{"formula": "Sc6Zn5In", "sg": "Cmmm", "xc": "DFT-PBEsol", "E_f [eV atom⁻¹]": -0.40}
{"formula": "Al2 Fe1 O1 V4", "sg": "P-3m1", "xc": "DFT-r2SCAN", "E_f [eV atom⁻¹]": -0.56}
{"formula": "Ni3 Pd1 Te8", "sg": "C2/m", "xc": "DFT-r2SCAN", "remark": "doubtful: it includes the strain energy of another functional's geometry", "E_f [eV atom⁻¹]": -0.25}
{"formula": "Zn2Mg2SSe3", "sg": "P3m1", "xc": "PET-OMAD-S (machine-learned potential)", "E_f [eV atom⁻¹]": -0.98}